First-principles data

NiPd2Ta (P4/mmm), biaxially strained by -3.6% in the (001) plane; GGA-PBEsol; magnetization M: 0.06 μB per atom
BaHg3La2 (P4/mmm); PET-OMAD-S (machine-learned potential); enthalpy of formation: -0.62 eV atom⁻¹